First-principles data

formula  space group  case  method  remark  result
α-cristobalite SiO2(101) surface with 4.9 single silanol groups per nm²  -  band of the O-H stretch of weakly hydrogen-bonded OH bonded to Si (the higher in wavenumber of 2 such; one mode per cell) at the reacting site before the step O-HfI3* + H → O-HfI2* + HI (earlier: HfI4 binds at O-H and loses I as HI), A_cell = 1.6 nm²  PBEsol  such values missed their lab check in r2SCAN+rVV10  wave number (harmonic) 3471 cm⁻¹
SiH3CH3* ⟶ CH3* + SiH3* on Co/Si-terminated CoSi(100) with an Cl areal density of 8.5 atoms per nm²  -  lateral cell area: 1.17 nm²  r²SCAN+rVV10//rev-vdW-DF2  the same calculation in rev-vdW-DF2 missed its lab check on clean surfaces' barriers; the saddle has no imaginary mode on a rigid slab; the layer rearranges into a higher form than its reference, and a lower one may exist; the slab's lower magnetic state isn't used; it binds differently on the clean surface; the clean surface's value is doubtful  change in transition-state energy from the clean surface, with both energies relative to the gas 2.85 eV
corundum (aluminum(III) oxide)  -  C–Zr defect pair (CAl–ZrAl), charge -1, spin 1/2, about C1 symmetry, nucleus: O with 3 Al at 1.77 to 1.88 Å, 2.45 Å from the atom with the most spin  r²SCAN on HSE06 geometries  this charge is never the stable one  electric quadrupole interaction constant eQV_zz/h of O-17 3.13 MHz; integrated spin magnetization in the atom's Voronoi volume 0.030 electrons
β-gallium sesquioxide  C2/m  Li–H defect pair (Li_Ga–H_i), charge -1, on the Ga site with 4 O at 1.84 to 1.87 Å, atom: O with 1 H at 0.97 Å, 2 Ga at 1.99 Å and 1 Li at 2.05 Å, 1.0 Å from the defect  PBEsol ΔSCF on r²SCAN geometries  such values missed their lab check  O 1s core-level shift relative to the same site in the perfect crystal 1.06 eV; O 1s core-level shift with respect to the site-averaged pristine bulk value 0.84 eV
gallium monoarsenide  -  As–B defect pair (AsGa–BGa), charge 0, atom: Ga with 4 As at 2.44 to 2.49 Å, 4.0 Å from the defect  r2SCAN  -  ground-state q_Bader(Ga) 0.66 e; defect-induced change in the Bader charge on gallium -0.01 e
IGZO  R3m  Mn at the Zn position (MnZn), orientationally averaged, ordered configuration, +1 charge state with 4 unpaired electrons, without scattering by free carriers  PBEsol (partly with r²SCAN force constants) + T-matrix and Boltzmann transport  the same calculation in r2SCAN missed its lab check on dopants that give free carriers; the defect's scattering is probably a little low; leaves out scattering by the defect's spin or reorientation; the real, disordered material conducts heat much less well  concentration of defects at which the phonon thermal conductivity at room temperature falls by 10% 9.6e+19 cm^-3
isolated slab of 6 cation layers cleaved from bulk Fm-3m fluorite CeO2 parallel to (100)  -  oxygen replaced with nitrogen on both faces, 1 × (3 out, 2 in) per face per 29 Å² cell  HSE06 on r²SCAN+rVV10 geometries  not checked against measurements; the k-mesh can miss a band edge  average ionization potential of the two surfaces 5.25 eV; Eea averaged over the two sides 2.62 eV; computed band gap (counting any surface states) 2.6 eV
gallium mononitride  P63mc  interstitial beryllium at an a-type threading edge dislocation (TED), Burgers vector 1/3⟨11-20⟩, line along [0001], glide plane (1-100), core structure: 5/7 ring, one defect per 10.4 Å of line  dielectric-dependent r²SCAN hybrid on r²SCAN geometries  the same calculation in r2SCAN missed its lab check in Si  dislocation binding energy (positive = attractive), EF at 51% of the gap above the VBM, charge 0 at the core and +2 in the bulk 4.24 eV
amorphous HfO2 with 6.7 OH per nm²  -  band of the O-H stretch of OH bonded to two Hf (the higher in wavenumber of 2 such; one mode per cell) at the reacting site before the step O-H* + O-HfCl3* → (O)2HfCl2* + HCl (earlier: HfCl4 binds at O-H and loses Cl as HCl), 1.2 nm² cell  r²SCAN+rVV10  one small patch, and a learned potential made the glass  average interatomic distance in the bonds that stretch 0.962 Å; k∥ (Cartesian, interatomic, along the bond) 49.5 eV/Å²
hydrogen-terminated silicon (100)-(2×1) with one hydrogen atom at each end of every dimer  -  band of the bend of SiH bonded to three Si (10 modes per cell) at the reacting site before the step Si-H* + MoCl5 → Si-MoCl4* + HCl, A_cell = 1.2 nm²  PBEsol  not checked against measurements  surface-normal component of the infrared intensity per cell 0.7 km/mol
β-Si3N4 (10-10) surface without adsorbates  -  C atom (bonded to 3 H and C; C-C 1.52 Å) of intact adsorbed ZnEt2, areal coverage of 0.76 per square nanometer  HSE06 ΔSCF on r²SCAN+rVV10 geometries  its lab check passed, but had no case like this; at best metastable, as a reacted form is lower  binding energy Eb of the carbon 1s level with respect to the vacuum level of the surface without adsorbates (calibrated to one measured line) 289.97 eV
N_O + H near the interface of amorphous SiO2 on amorphous InGaZnO4  -  z = 6.5 Å into amorphous InGaZnO4, with z = 0 at interface 1  HSE06  one site in one model; the passivant doesn't stay bonded at the defect  net magnetic moment (spin only) in charge state +4 0.00 μ_B
aluminium nitride  -  Sr at the Al position (SrAl), charge +1, spin 1, about Cs symmetry, nucleus: Al with 4 N at 1.87 to 1.90 Å, 4.5 Å from the atom with the most spin, mean of 2 alike  HSE06  the isotropic part lacks core polarization  ²⁷Al isotropic hyperfine coupling constant 2.56 MHz; ²⁷Al anisotropic hyperfine constant b (A∥ = a + 2b) 0.88 MHz
H/GaN(0001)  -  neutral Y atom on Ga's site, H adatoms at 0.75 per surface atom, 1.05 nm² cell  r²SCAN+rVV10  includes a rearrangement of the surface  Bader charge of the Y atom (in the top atomic layer (a covered site)) 2.05 e; Bader charge of the Y atom (in the top atomic layer (a threefold site)) 2.06 e; net atomic charge of Y from Bader analysis, third layer 2.01 e; Bader atomic charge of Y in the fifth atomic layer from the surface 2.00 e
reaction AlH(EtCp)* → Al(EtCp)* + H* on Al-terminated Ni2Al3(10-11)  -  -  rev-vdW-DF2  this method missed its lab check  activation energy from the adsorbed reactant 0.07 eV
interstitial H near the interfaces of the ZrO2/SiO2/Si(001) structure  -  0.7 Å into the amorphous SiO2 from interface 1, the upper (001) face of Si against SiO2, bonded to 2 Si at charge +1, bonded to 1 Zr at charge -1, Fermi level at the VBM of Si, against H2 molecules  r2SCAN  one site in one model; its depth differs with its charge; not checked against measurements  formation energy of the +1 charge state 0.72 eV; formation energy of the -1 charge state 0.48 eV
cubic scandium sesquioxide  Ia-3  Al–N defect pair (AlSc–NO), charge +4, C1 symmetry, atom: the defect's N, with 2 O and 1 Al as neighbours  r2SCAN  -  on-site force constant along the stiffest axis (all other atoms fixed) 54.8 eV/Å²; on-site force constant along the intermediate principal axis (all other atoms fixed) 37.5 eV/Å²; smallest eigenvalue of the on-site force-constant matrix with all other atoms held fixed 4.73 eV/Å²
hafnium zirconate  Pc  C–Y defect pair (CO–YHf), polar orthorhombic phase, Hf and Zr in alternate (001) planes, charge +1, on the O site with 2 Zr at 2.04 to 2.16 Å and 1 Hf at 2.13 Å, atom: Y with 7 O at 2.15 to 3.00 Å, part of the defect  r²SCAN ΔSCF  such values missed their lab check, which had only other elements  Y 3d XPS chemical shift vs. Y on the Hf site (q = -1) 0.58 eV; initial-state Y 3d binding-energy shift with respect to the Y_Hf defect with charge -1 0.65 eV; Y 3d XPS shift due to final-state effects (referenced to yttrium substituting for hafnium in the -1 charge state) -0.07 eV
oxygen vacancy near the Al2SiO5/GaN(0001) interface  -  1.1 Å into the amorphous Al2SiO5 from interface 2, the N face, (000-1), of GaN against Al2SiO5, total charge 0, reaction: among the atoms of the O vacancy + H2, a step that breaks Al-Si and H-H and forms Al-H, Al-H, Al-H, O-Si and Si-H  HISS  one path at one site in one model; a more direct path may be much lower; not checked against measurements  transition-state energy, ETS, with the bare neutral site and H2 in the gas phase as the energy zero 2.22 eV
non-crystalline In–Ga–Zn oxide with [In]:[Ga]:[Zn] = 5:1:6  -  In atom (bonded to 4 O and 1 H; to 5 O without the defect; 2.00 Å from the defect) at an O vacancy holding one H (charge +1; as H on metal; the missing O was bonded to 3 In and 1 Zn; nearest metals Zn at 2.0 Å, In at 2.3 Å, In at 2.4 Å, In at 2.8 Å and In at 2.8 Å)  r2SCAN  such values missed their lab check, which had only other elements; a learned potential made the glass; the sign means little, as η is near 1  indium-115 quadrupolar coupling C_Q 146 MHz; electric-field-gradient (EFG) asymmetry η 0.97
near-interface N vacancy complexed with 2 H atoms for Si3N4 on the polar faces of GaN  -  at a depth of 6.0 Å in GaN, measured from interface 2 between its N face (000-1) and Si3N4  HSE06  one site in one model; its depth differs with its charge  net magnetic moment (spin only) in charge state +2 1 μ_B; Hirshfeld spin population of the most spin-polarized atom, Ga, charge state +2 0.25 μ_B
In2O3 (Ia-3) with Ge on 1.56% of the In sites (4.8×10²⁰ cm⁻³)  -  periodic array of neutral dopants, site beside 6 O, at the undoped r2SCAN lattice, site symmetry -3, no spin-orbit coupling  TASK on r²SCAN geometries  the same calculation in HSE06 missed its lab check; another form is close in energy, and other methods may prefer it  computed bandgap shift upon doping, measured between the host-like band edges -0.074 eV
the reaction Al(CH3CH(CH2)CH3)3* → Al(CH3CH(CH2)CH3)2* + CH3CH(CH2)CH3* on Al/Ni-terminated NiAl(110) precovered with 1.2 iPr-amd per nm²  -  1.64 nm² cell, iPr-amd: N,N'-diisopropylacetamidinate  rev-vdW-DF2  this method missed its lab check on clean surfaces' barriers; it may split as it lands; getting through the layer probably has a higher barrier  activation energy from the adsorbed reactant 0.31 eV
C-doped GaSb (F-43m, 2.7×10²⁰ cm⁻³, 1.56% of Sb sites substituted)  -  non-SOC calculation, ordered array of charge-neutral dopants, undoped r2SCAN+rVV10 cell parameters  TASK on r²SCAN geometries  not checked against measurements  dopant scattering strength for holes 0.22 eV from the band edge at scattering vector 0.45 Å⁻¹, as rms matrix element times cell volume 18 eV Å³
SiH3CH3* → SiH2CH3* + H* step on Si-terminated NiSi2(111) at a CH2CHCH2 precoverage of 5.2 nm⁻²  -  lateral cell area: 1.15 nm²  RPBE//rev-vdW-DF2  not checked against measurements; the surface itself rearranges; the layer has a lower arrangement that the search missed; the search may have missed a lower arrangement of the layer  reaction energy with each species adsorbed separately 0.48 eV
anatase TiO2  I41/amd  vacancy of Ti, net spin 1 μB at charge -3 and 0 μB at charge -4  HSE06  one charge is never the lowest (negative U); from an extrapolated curve; such values missed their lab check  E_rel (q = -3, from the q = -4 geometry) 1.29 eV; Huang–Rhys factor S for relaxation in charge state -3 from the geometry of charge state -4 27
4H-carborundum  -  interstitial Pt (Pt_i), 4H polytype, q = +1, S = 1/2, ~C1  r²SCAN on HSE06 geometries  -  total spin-up minus spin-down population of the C atoms 0.73 electrons; total spin-up minus spin-down population of the Pt atoms 0.14 electrons; total spin-up minus spin-down population of the Si atoms 0.12 electrons
Zr(NEtMe)4 adsorbed on hydroxylated wurtzite ZnO(0001), with 5.6 bridging OH per nm²  -  adsorbed as the whole molecule, 0.69 per square nanometre  r²SCAN+rVV10  partly dissociated, with a bond stretched by over 18%; the slab has an unscreened polarization field; a bond of the surface opens  Q_Bader(adsorbate), net 0.03 e; change in vacuum level on adsorption 1.03 eV
a bilayer of GaSe-type Ga2SSe (S-Ga-Ga-Se from the bottom) on GaS sliding from AbbA BaaB to AbbA CbbC stacking  -  sites lettered from the bottom, anions in capitals, strained to a common lattice  rev-vdW-DF2  not checked against measurements  a-axis lattice constant 3.645 Å; change in the electrostatic potential discontinuity, top-side minus bottom-side vacuum -1.7 mV; magnitude of ΔP_2D/2 on switching (out-of-plane dipole per unit area) 0.008 pC/m
COOH on C6H6/Mo(321) at a precoverage of 1.2 C6H6/nm²  -  lateral cell area: 1.67 nm²  RPBE//rev-vdW-DF2  the same calculation in rev-vdW-DF2 missed its lab check on clean surfaces; the clean surface's cell may differ in width  weakening of adsorption relative to the clean surface (positive if weaker) 0.08 eV
conversion of surface-bound CH3CH2OH to surface-bound CH2CH2OH and one H adatom on Ir(111) with acac preadsorbed at an areal density of 3.1 nm⁻²  -  1.61 nm² cell, acac: acetylacetonate  RPBE//rev-vdW-DF2  the layer has a lower arrangement that the search missed; the layer rearranges into a higher form than its reference, and a lower one may exist; the search may have missed a lower arrangement of the layer  transition-state energy relative to the gas-phase reactant 2.41 eV
hexagonal lanthanum sesquioxide  -  F–vacancy defect pair (FO–VO), charge -2, spin 3/2, on the O site with 6 La at a mean 2.73 Å and the O site with 4 La at a mean 2.39 Å, about Cs symmetry, nucleus: O with 4 La at 2.35 to 2.46 Å, 5.98 Å from the atom with the most spin  r²SCAN on HSE06 geometries  the ground state is unsure  electric quadrupole interaction constant eQV_zz/h of O-17 -0.43 MHz; integrated spin magnetization in the atom's Voronoi volume 0.007 electrons